First-principles data

| Formula | Symmetry | System | Theory | Remark | Result | experiment |
|---|---|---|---|---|---|---|
| Co$_3$Pt | Pm-3m, cubic | - | r2SCAN+rVV10 | - | net magnetic moment μ 1.58 μB per atom | - |
| BeHg$_2$Zn$_2$Se$_5$ | I-4m2, tetragonal | - | DFT (r2SCAN) | - | atomic volume 24.0 Å³ per atom | - |
| VWPt6 | P-6m2 | - | HISS+SOC | - | calculated bandgap 0.00 eV | - |
| VSn3O8 | Immm | - | DFT (PBEsol) | doubtful: the cell and its end members may not have kept one structure | enthalpy of mixing ΔH$_{mix}$ from the P42/mnm end members SnO$_2$ and VO$_2$ 46.15 meV/atom | - |
| Na$_2$HgSnSe$_4$ | I-4, tetragonal | - | DFT (PBEsol) | doubtful | low-frequency dielectric constant 11.6 | - |
| Mg$_2$As$_2$O$_7$ | C2/m, monoclinic | at 15 GPa | DFT (r2SCAN) | - | lowest optical-branch frequency at the BZ center (negative for an imaginary mode) -119.1 1/cm | - |
| LiCa$_2$NS | P4/mmm, tetragonal | - | DFT (PBEsol) | - | calculated lowest direct bandgap 0.945 eV | - |
| BaAu$_2$Ga | R-3m, rhombohedral | on the lattice of BaCu2Ga | SCAN | - | calculated bandgap 0.00 eV | - |
| TiIrAuCu | Pmmm, orthorhombic | - | r2SCAN+D3(BJ) | - | atomic volume 14.3 Å³ per atom | - |
| LaTaAs | P4/nmm, tetragonal | on the lattice of LaZrAs | hybrid DFT (HSE06) | - | average DOS within approximately ±0.2 eV of the Fermi level 0.921 states/eV per atom | - |
| Tl$_2$SnPbS$_3$ | Cm, monoclinic | - | mBEEF | - | harmonic average of the effective mass of holes over crystal directions 0.242 m_0 | - |
| NbRh3 | Pm-3m | -3% biaxial strain in the (111) plane | HISS | - | lowest optical-branch frequency at the BZ center (negative for an imaginary mode) 147.9 1/cm | - |
| TiRuSi$_2$ | Pmn2$_1$, orthorhombic | - | DFT-LDA | - | calculated bandgap 0.00 eV | - |
| TiAlAg$_2$ | Cmcm, orthorhombic | - | PET-OMat-S (machine-learned potential) | - | ΔH$_f$ -0.09 eV/atom | - |
| RhAsSe | P2$_1$3, cubic | - | DFT (r2SCAN) | - | cell length a 5.969 angstrom; density ρ 8.020 g/cm3; mean NN distance 2.443 angstrom; shortest bond length from Rh to its first coordination sphere 2.461 angstrom; largest Rh–ligand distance in the first coordination shell 2.518 angstrom | RhAsSe (pyrite-type derivative): density 8.16 g/cm³ (298 K, X-ray density) |
| ZrNi$_4$Ga | F-43m, cubic | - | PET-OMat-S (machine-learned potential) | - | ΔH$_f$ -0.44 eV/atom | - |